First-principles data

compound & symmetry & theory & volume per atom [Å3/atom] \\
\hline
TiCl2Br2 & Cmmm & PBE+D3(BJ) & 35 \\